Ta5W3 [P4/mmm], substitutional lead on the tantalum site (Pb_Ta) (site 3 of 3), 1-in-20 replacement / DFT-r2SCAN / near-Fermi-level density of states (DOS, window half-width ≈ 0.4 eV): 0.825 states/eV per atom